First-principles data

1. Sc2AlGaO6 (R3, No. 146): PBE (remark: doubtful: it includes the strain energy of another functional's geometry) energy of mixing from Sc3GaO6 and Al3GaO6 in the R3 structure 19.74 meV/atom